rev-vdW-DF2 gives Ni(C2H5)Cl/NiAl(110) with mixed Al/Ni termination a shortest Ni–Al bond length between adsorbate and surface of 2.40 Å, a nearest-neighbour distance from adsorbate Ni to surface Ni of 2.47 Å, a shortest C–Al bond length between adsorbate and surface of 2.38 Å, a shortest Cl–Al bond length between adsorbate and surface of 2.35 Å, an intramolecular Ni–C bond length of the adsorbed species of 1.92 Å and a max. C-H bond length (adsorbate) of 1.11 Å.
HSE06 gives an O vacancy in amorphous In-Ga-Zn oxide (In:Ga:Zn = 1:1:2) (mean over samples) (remark: a learned potential made the glass; not checked against measurements) a long-range E_m from the lowest-energy site in the +2 charge state of 1.32 eV.
r²SCAN gives the (111) intrinsic stacking fault in cubic boron monoarsenide (space group F-43m) (p-type, carrier concentration 2×10²⁰ cm⁻³) an expansion normal to the fault plane of 0.052 Å.
r²SCAN predicts that near-interfacial V_O defect with one N atom added, a-Al2O3 on a-InGa3Zn2O8 (4.9 Å into the a-InGa3Zn2O8 from interface 1) (remark: one site in one model; not checked against measurements) has a binding energy of N relative to a free N atom (positive if bound), charge state +1 before and after binding of 3.35 eV and a binding energy of N relative to a free N atom (positive if bound), charge state 0 before and after binding of 4.17 eV.
r²SCAN gives hexagonal wurtzite AlN having Zn on 6.25% of its cation sites and compensating vacancies on 2.08% of its N sites (zero stress, single Al45Zn3N47 SQS, homogeneous polarization switching via the nonpolar h-BN-like phase) a spontaneous polarization P_s (half the switched charge along c) of 128.5 μC/cm2.
PBEsol on r2SCAN+rVV10 geometries gives aluminum substituted on the hafnium site at the 180° domain wall on (100) in ferroelectric Pca2_1 HfO2 (tetragonal mode preserved across the wall, polar layers in registry, charge state -1, defect at (0, 0, 0) in the nonpolar parent cell, one defect per 51 Å² of wall) (remark: not checked against measurements; uncorrected for its images' field, which can attract the wall) an abs(E_domain 1 − E_domain 2) of the defect of 0.008 eV.
HSE06 gives a vacancy of As next to interstitial H in zinc-blende GaAs (space group F-43m) (charge -1, spin 1/2, about C1 symmetry, nucleus: Ga with 4 As at 2.45 to 2.46 Å, 4.14 Å from the atom with the most spin) (remark: this charge is never the stable one) a site spin magnetisation (Voronoi-cell integration) of 0.029 electrons, a s contribution to the site's PAW-sphere spin magnetisation of 0.007 electrons, an atomic p spin population ρ_p (PAW sphere) of 0.014 electrons and a d-projected spin magnetization within the atom's PAW sphere of 0.004 electrons.
PBEsol on rescaled r2SCAN geometries predicts that a free-standing 0.99 nm thick (0001) film of WC (space group P-6m2) (7 atomic layers, both faces W-terminated, 300 K, current along [11-20]) (remark: not checked against measurements) has a conductance per unit width in the ballistic limit of 6.62 G₀/nm, a ballistic Landauer conductance per cross-sectional area G/A of 0.519 ×10¹⁵ S/m², a per-area ballistic conductance ratio (G/A)/(G/A)_bulk of 1.71 and a conductivity ratio σ/σ_bulk assuming equal, constant relaxation times of 1.73.
PBE0-D3(BJ)/SMD//B3LYP-D4 gives Si-Ge bond breaking by HF2⁻(aq) in SiGe modeled as a SiHF2-GeH3 cluster (associative pathway, 3 additional explicit waters, etchant concentration 1 mol/L) (remark: this method missed its lab check) a free energy of the product complex with respect to the isolated reactants at 25 °C of -105.6 kJ mol⁻¹.
rev-vdW-DF2//r2SCAN+rVV10 predicts that the reaction GeCl2(g) + Cl* → GeCl3* (insertion in a surface bond) at a surface Ge atom next to Si on chlorine-covered Si(001) with a (2×1) reconstruction (2.36 nm² supercell) (remark: not checked against measurements) has a pre-reaction adsorption energy (negative = energetically favorable) of -0.36 eV and an energy change on forming the product from the separated reactants of -0.47 eV.
rev-vdW-DF2//r2SCAN+rVV10 predicts that RuO4 adsorbed on a full inhibitor layer of methanethiol (bound by MeSH → CH3S* + ½ H2; 6.1 per nm²) on bare Cu(111) (1.48 nm² cell) (remark: not checked against measurements; the adsorbed precursor is ionized, so this holds only at about one per cell) has a molecular adsorption energy (negative if bound) of -0.81 eV.
rev-vdW-DF2 predicts that 6-atom Cu cluster on α-SiO2(101) (cristobalite) with a surface Cl density of 4.9 nm⁻² (minimum-energy configuration found, non-reacted with the surface) (remark: the same calculation in r2SCAN+rVV10 missed its lab check; rests on an intact structure that is metastable against reacting with the surface) has an E_4 + E_2 − E_N (adsorbed clusters, N the total number of atoms) of 1.90 eV.